## amorphous InGaZnO4 generated with a cooling rate of 3 K/ps, O atom (bonded to 1 In, 1 Ga and 1 Zn; 2.85 Å from the defect) at an O vacancy holding two H (charge +2; as one H on metal and a hydroxyl; the missing O was bonded to 1 In, 1 Ga and 1 Zn; nearest metals In at 2.0 Å, Ga at 2.0 Å, Zn at 2.5 Å, Zn at 2.9 Å and Ga at 2.9 Å)
r2SCAN meta-GGA results
remark: such values missed their lab check; a learned potential made the glass
oxygen-17 quadrupolar coupling C_Q: 5.29 MHz
quadrupole asymmetry parameter η: 0.38

## α-cristobalite SiO2(101) with 4.9 Q3 silanols (single Si-OH) per nm², reaction O-Mo(NMe2)3* + H2O → O-Mo(NMe2)2(OH)* + HNMe2 (co-reactant's ligand exchange; following O-H* + Mo(NMe2)4 → O-Mo(NMe2)3* + HNMe2; the grafted Mo is bonded to one O of the surface), 1.63 nm² supercell
r2SCAN+rVV10 results
ΔZPE‡ (transition state minus adsorbed state): -0.04 eV
ΔE_ZPE of the TS with respect to the separated reactants: 0.09 eV
zero-point correction to E_ads before reaction: 0.12 eV
zero-point energy correction to the reaction energy from the separated reactants to the separated products: 0.10 eV